First-principles data

clean strained-Si (001) surface (2×1, −3.0% in-plane strain), reaction SiH3CH3(g) → SiH2CH3* + H* (dissociative adsorption) at the two atoms of one dimer (bare Si and bare Si), 2.22 nm² cell by r²SCAN+rVV10 -> d(Si-Si) of the new bond, product 2.34 Å, new H-Si bond length in the product 1.49 Å